| crystal | theory | result |
|---|---|---|
| F-43m BN(110) on Cc Cu2GeS3(010) | r2SCAN+rVV10 | work of separation 1.02 J m⁻²; minimum interfacial distance 1.98 Å; interfacial dipole shift 0.05 eV |
| F-43m ZnTe(100) on Fm-3m SrS(100) | r2SCAN+rVV10 with HSE06 band edges | valence band offset Ev(ZnTe) − Ev(SrS) 1.56 eV; conduction band offset Ec(ZnTe) − Ec(SrS) 0.18 eV |
| As2O5(100)/PbS(100) | r2SCAN+rVV10 with HSE06 band edges | valence band offset Ev(As2O5) − Ev(PbS) -3.34 eV |
| Si(110)–RhO2 interface | DFT (r2SCAN) | interface energy -7.36 J m⁻² |